{"formula": "SrGeSe2", "sg": "Pmc21", "xc": "r2SCAN+rVV10 shifted to the HSE06 gap", "refractive index at long wavelengths": 3.10, "electronic permittivity": 9.63, "refractive index at 589 nm": 3.29, "birefringence at long wavelengths": 0.679, "birefringence at 589 nm": 0.760, "onset of direct absorption at 1 per μm [eV]": 1.23}
{"formula": "NaSiON", "sg": "Pca2₁", "xc": "r2SCAN shifted to the HSE06 gap", "refractive index at long wavelengths": 1.71, "electronic permittivity": 2.91, "refractive index at 589 nm": 1.72, "birefringence at long wavelengths": 0.028, "birefringence at 589 nm": 0.030, "Abbe number": 57}
{"formula": "Ca₂ZnAsP", "sg": "Cmc2₁", "xc": "r2SCAN shifted to the HSE06 gap", "refractive index at long wavelengths": 2.93, "electronic permittivity": 8.58, "refractive index at 589 nm": 3.40, "birefringence at long wavelengths": 0.049, "birefringence at 589 nm": 0.120, "onset of direct absorption at 1 per μm [eV]": 1.94}
{"formula": "GaGeF₅", "sg": "Immm", "xc": "r2SCAN shifted to the HSE06 gap", "refractive index at long wavelengths": 1.61, "electronic permittivity": 2.58, "refractive index at 589 nm": 1.63, "birefringence at long wavelengths": 0.031, "birefringence at 589 nm": 0.029, "Abbe number": 36}
{"formula": "RbHoGeS₃", "sg": "P2₁/m", "xc": "r2SCAN+rVV10 shifted to the HSE06 gap", "refractive index at long wavelengths": 2.44, "electronic permittivity": 5.98, "refractive index at 589 nm": 2.72, "birefringence at long wavelengths": 0.435, "birefringence at 589 nm": 0.851, "onset of direct absorption at 1 per μm [eV]": 1.87}
{"formula": "Sr₃ZrTi₂O₉", "sg": "C2/m", "xc": "r2SCAN shifted to the HSE06 gap", "refractive index at long wavelengths": 2.13, "electronic permittivity": 4.56, "refractive index at 589 nm": 2.20, "birefringence at long wavelengths": 0.006, "birefringence at 589 nm": 0.006, "Abbe number": 23}
{"formula": "ZnS₂O₇", "sg": "P-1", "xc": "r2SCAN shifted to the HSE06 gap", "refractive index at long wavelengths": 1.59, "electronic permittivity": 2.54, "refractive index at 589 nm": 1.61, "birefringence at long wavelengths": 0.014, "birefringence at 589 nm": 0.014, "Abbe number": 75}
{"formula": "Pb₄O₂SBr₂", "sg": "C2/m", "xc": "r2SCAN+rVV10 shifted to the HSE06 gap", "refractive index at long wavelengths": 2.54, "electronic permittivity": 6.46, "refractive index at 589 nm": 2.75, "birefringence at long wavelengths": 0.180, "birefringence at 589 nm": 0.259, "onset of direct absorption at 1 per μm [eV]": 2.56}
{"formula": "Hg(ClO3)(OH)", "sg": "Pbcm", "xc": "r2SCAN+rVV10 shifted to the HSE06 gap", "refractive index at long wavelengths": 1.79, "electronic permittivity": 3.21, "refractive index at 589 nm": 1.82, "birefringence at long wavelengths": 0.162, "birefringence at 589 nm": 0.171, "Abbe number": 39}
{"formula": "Cs₂Te₃", "sg": "Cmc2₁", "xc": "r2SCAN+rVV10 shifted to the HSE06 gap", "refractive index at long wavelengths": 2.74, "electronic permittivity": 7.53, "refractive index at 589 nm": 3.31, "birefringence at long wavelengths": 1.044, "birefringence at 589 nm": 1.558, "onset of direct absorption at 1 per μm [eV]": 1.27}
{"formula": "Na₃BS₃", "sg": "C2/c", "xc": "r2SCAN shifted to the HSE06 gap", "refractive index at long wavelengths": 1.92, "electronic permittivity": 3.69, "refractive index at 589 nm": 1.98, "birefringence at long wavelengths": 0.193, "birefringence at 589 nm": 0.223, "Abbe number": 20}
{"formula": "GdAgSe₂", "sg": "I4₁md", "xc": "r2SCAN+rVV10 shifted to the HSE06 gap", "refractive index at long wavelengths": 2.82, "electronic permittivity": 7.95, "refractive index at 589 nm": 3.17, "birefringence at long wavelengths": 0.136, "birefringence at 589 nm": 0.224, "onset of direct absorption at 1 per μm [eV]": 1.86}
{"formula": "Cs₂B₁₂Br₁₂", "sg": "R-3", "xc": "r2SCAN+rVV10 shifted to the HSE06 gap", "refractive index at long wavelengths": 1.86, "electronic permittivity": 3.44, "refractive index at 589 nm": 1.89, "birefringence at long wavelengths": 0.001, "birefringence at 589 nm": 0.001, "Abbe number": 35}
{"formula": "Li₃In₃RhO₈", "sg": "R-3m", "xc": "r2SCAN shifted to the HSE06 gap", "refractive index at long wavelengths": 2.11, "electronic permittivity": 4.47, "refractive index at 589 nm": 2.19, "birefringence at long wavelengths": 0.153, "birefringence at 589 nm": 0.187, "onset of direct absorption at 1 per μm [eV]": 1.73}
{"formula": "Li₂Mg₂Si₄O₁₁", "sg": "P-1", "xc": "r2SCAN shifted to the HSE06 gap", "refractive index at long wavelengths": 1.59, "electronic permittivity": 2.53, "refractive index at 589 nm": 1.60, "birefringence at long wavelengths": 0.013, "birefringence at 589 nm": 0.013, "Abbe number": 80}
{"formula": "NaCoGaF₆", "sg": "P-31c", "xc": "r2SCAN+U shifted to the HSE06 gap", "refractive index at long wavelengths": 1.44, "electronic permittivity": 2.06, "refractive index at 589 nm": 1.44, "birefringence at long wavelengths": 0.031, "birefringence at 589 nm": 0.032, "Abbe number": 85}
{"formula": "RbCaGaF6", "sg": "Imma", "xc": "r2SCAN shifted to the HSE06 gap", "refractive index at long wavelengths": 1.42, "electronic permittivity": 2.03, "refractive index at 589 nm": 1.43, "birefringence at long wavelengths": 0.009, "birefringence at 589 nm": 0.010, "Abbe number": 100}
{"formula": "Bi₄GeTe₇", "sg": "P-3m1", "xc": "r2SCAN+rVV10 shifted to the HSE06 gap", "refractive index at long wavelengths": 5.26, "electronic permittivity": 27.7, "refractive index at 589 nm": 7.32, "birefringence at long wavelengths": 0.240, "birefringence at 589 nm": 0.835, "onset of direct absorption at 1 per μm [eV]": 1.08}
{"formula": "KAtF2", "sg": "R-3m", "xc": "r2SCAN shifted to the HSE06 gap + SOC", "refractive index at long wavelengths": 1.66, "electronic permittivity": 2.75, "refractive index at 589 nm": 1.72, "birefringence at long wavelengths": 0.106, "birefringence at 589 nm": 0.073, "onset of direct absorption at 1 per μm [eV]": 2.41}
{"formula": "CdMnV₂O₇", "sg": "C2", "xc": "r2SCAN+U shifted to the HSE06 gap", "refractive index at long wavelengths": 2.16, "electronic permittivity": 4.69, "refractive index at 589 nm": 2.30, "birefringence at long wavelengths": 0.124, "birefringence at 589 nm": 0.138, "Abbe number": 9.1}
{"formula": "AgZn3F8", "sg": "Cm", "xc": "r2SCAN shifted to the HSE06 gap", "refractive index at long wavelengths": 1.62, "electronic permittivity": 2.63, "refractive index at 589 nm": 1.73, "birefringence at long wavelengths": 0.197, "birefringence at 589 nm": 0.340, "onset of direct absorption at 1 per μm [eV]": 2.55}
{"formula": "BaLu₂O₄", "sg": "Cmcm", "xc": "r2SCAN shifted to the HSE06 gap", "refractive index at long wavelengths": 1.97, "electronic permittivity": 3.89, "refractive index at 589 nm": 2.00, "birefringence at long wavelengths": 0.048, "birefringence at 589 nm": 0.054, "Abbe number": 44}
{"formula": "BaV₃(BO₃)₄", "sg": "P1", "xc": "r2SCAN+U shifted to the HSE06 gap", "refractive index at long wavelengths": 2.27, "electronic permittivity": 5.16, "refractive index at 589 nm": 1.57, "birefringence at long wavelengths": 0.299, "birefringence at 589 nm": 0.632, "onset of direct absorption at 1 per μm [eV]": 1.30}
{"formula": "Zn₄OF₆", "sg": "P4₂/nmc", "xc": "r2SCAN shifted to the HSE06 gap", "refractive index at long wavelengths": 1.61, "electronic permittivity": 2.58, "refractive index at 589 nm": 1.62, "birefringence at long wavelengths": 0.005, "birefringence at 589 nm": 0.006, "Abbe number": 66}
{"formula": "C₁₄H₆F₈Si", "sg": "C2/c", "xc": "r2SCAN+rVV10 shifted to the HSE06 gap", "refractive index at long wavelengths": 1.75, "electronic permittivity": 3.08, "refractive index at 589 nm": 1.82, "birefringence at long wavelengths": 0.450, "birefringence at 589 nm": 0.540, "Abbe number": 15}
{"formula": "Cd(HF₂)₂", "sg": "Fddd", "xc": "r2SCAN shifted to the HSE06 gap", "refractive index at long wavelengths": 1.46, "electronic permittivity": 2.14, "refractive index at 589 nm": 1.47, "birefringence at long wavelengths": 0.058, "birefringence at 589 nm": 0.059, "Abbe number": 96}
{"formula": "La₂Te₅O₁₃", "sg": "P-1", "xc": "r2SCAN+rVV10 shifted to the HSE06 gap", "refractive index at long wavelengths": 2.04, "electronic permittivity": 4.17, "refractive index at 589 nm": 2.10, "birefringence at long wavelengths": 0.075, "birefringence at 589 nm": 0.087, "Abbe number": 25}
{"formula": "C14H15FN2O2S", "sg": "P-1", "xc": "r2SCAN+rVV10 shifted to the HSE06 gap", "refractive index at long wavelengths": 1.78, "electronic permittivity": 3.16, "refractive index at 589 nm": 1.83, "birefringence at long wavelengths": 0.148, "birefringence at 589 nm": 0.195, "Abbe number": 18}
{"formula": "TlDy2CuS4", "sg": "Cmcm", "xc": "r2SCAN shifted to the HSE06 gap", "refractive index at long wavelengths": 2.57, "electronic permittivity": 6.60, "refractive index at 589 nm": 2.76, "birefringence at long wavelengths": 0.058, "birefringence at 589 nm": 0.069, "onset of direct absorption at 1 per μm [eV]": 2.27}
{"formula": "RbAgYBr₅", "sg": "C2/c", "xc": "r2SCAN+rVV10 shifted to the HSE06 gap", "refractive index at long wavelengths": 1.82, "electronic permittivity": 3.32, "refractive index at 589 nm": 1.87, "birefringence at long wavelengths": 0.029, "birefringence at 589 nm": 0.035, "Abbe number": 26}
{"formula": "C₂₀H₁₃ClS", "sg": "P-1", "xc": "r2SCAN+rVV10 shifted to the HSE06 gap", "refractive index at long wavelengths": 1.98, "electronic permittivity": 3.91, "refractive index at 589 nm": 2.15, "birefringence at long wavelengths": 0.324, "birefringence at 589 nm": 0.432, "onset of direct absorption at 1 per μm [eV]": 2.45}
{"formula": "RbGeCl5", "sg": "Imm2", "xc": "r2SCAN+rVV10 shifted to the HSE06 gap", "refractive index at long wavelengths": 1.64, "electronic permittivity": 2.69, "refractive index at 589 nm": 1.67, "birefringence at long wavelengths": 0.059, "birefringence at 589 nm": 0.069, "Abbe number": 33}